DFT results

- Pb6Se5 [C2/m], (010) surface, 12.6 Å film: DFT-PBEsol electron affinity 4.31 eV
- SrLaCuTe$_3$ [No. 11], (010)-oriented surface, d$_{slab}$ = 8.7 Å: DFT-PBEsol ionization energy 4.69 eV
- RaCd$_2$P$_2$ [No. 139]: mTASK hole mass (harmonic mean over directions) 0.282 m_e
- Mg$_7$AgSi$_4$ [No. 8], two solute atoms far from each other: r2SCAN+rVV10 density of states within about 0.4 eV of the Fermi level 0.246 states/eV per atom
- MgAl$_2$O$_4$ spinel [No. 227], point defect Ti$_{\mathrm{Al}}$, substituted fraction x = 1/16: TM net spin moment of the cell 0.999 μB, largest spin moment on one atom 0.857 μB
- RbNaTlBi, (11$\bar{2}$0) slab, ≈11-Å-thick layer, indices in the ordered crystal's lattice basis: DFT-PBEsol electron affinity 2.39 eV
- ordered BiSbS$_{1.5}$Se$_{1.5}$, two-dimensional (2D) nanosheet: DFT-PBEsol (remark: doubtful: it relaxed to a cell whose proportions differ from the given one's by over 8%) ionization energy 5.47 eV
- ScCr$_2$Ga$_4$ [No. 139], (101)-oriented surface, d$_{slab}$ = 3.9 Å: DFT-r2SCAN (remark: doubtful: the cell's symmetry or starting geometry may have kept it from a lower structure) surface energy 1.32 J/m2
- Sr$_6$Pt$_2$Au [No. 162]: DFT-PBEsol (remark: without LO-TO splitting) top optical phonon 142 cm-1
- Rb$_3$TaSe$_2$Po$_2$ [No. 42]: DFT (LDA) (remark: without LO-TO splitting) top optical phonon 284 cm-1
- NiBi$_2$O$_6$ [No. 136], point defect Cl$_{\mathrm{O}}$ (next to 1 Ni), substituted fraction x = 1/24: DFT-HSE06 net spin moment of the cell 8.006 μB, largest spin moment on one atom 1.751 μB
- La2Cu3Al [P63/mmc], (10-10) surface, 14.4 Å film: DFT-r2SCAN density of states within about 0.2 eV of the Fermi level 0.518 states/eV per atom
- A15 V3Sn [Pm-3n], Mo substituting for V, 4.17% Mo: DFT-PBEsol density of states within about 0.4 eV of the Fermi level 1.317 states/eV per atom
- MoCrC2 [P-3m1], neutral C-on-Cr antisite (site 2 of 2), 32-atom cell, from the pure elements: r2SCAN+rVV10 defect formation energy 6.00 eV
- HgSbP [No. 156], (11$\bar{2}$0)-oriented surface, d$_{slab}$ = 3.8 Å: PBEsol+D3 electron affinity 4.06 eV
- ZrPd$_5$Zn$_4$ [No. 123]: r2SCAN-L density of states within about 0.4 eV of the Fermi level 0.431 states/eV per atom
- Sc$_4$PdGa$_3$ [No. 25], point defect Sc$_{\mathrm{Ga}}^{×}$ (site 2 of 3), supercell of 32 atoms: HSE03 density of states within about 0.4 eV of the Fermi level 0.647 states/eV per atom
- ordered La$_3$Sn$_{0.5}$Ge$_{0.5}$ [No. 123], point defect V$_{\mathrm{La}}^{×}$ (next to 8 La and 4 Sn), 32-atom simulation cell, with respect to the elemental phases: optB88-vdW (remark: doubtful: it includes the strain energy of another functional's geometry) defect formation energy 1.52 eV
- BaAl2Ti2O8 [P-3]: r2SCAN+D3(BJ) energy of formation -3.31 eV/atom
- Hf5Zr2N2 [C2/m], C substituting for N, 1 in 8: MACE-MPA-0 (machine-learned potential) substitution energy 1.91 eV
- Fe$_2$Co$_3$Ni$_2$ [No. 12], (100)-oriented surface, d$_{slab}$ = 7.7 Å: DFT-HSE06 (remark: doubtful: it includes the strain energy of another functional's geometry) surface energy 2.11 J/m2
- K$_2$NaNbSe$_4$, (100) slab, ≈12-Å-thick layer, indices in the ordered crystal's lattice basis: DFT (LDA) ionization energy 5.78 eV
- MgIrGe [No. 189]: DFT-r2SCAN calculated band gap 0.00 eV
- hexagonal GdPdAl, (10$\bar{1}$0)-oriented surface, d$_{slab}$ = 6.2 Å: PET-OMat-S (machine-learned potential) surface energy 1.05 J/m2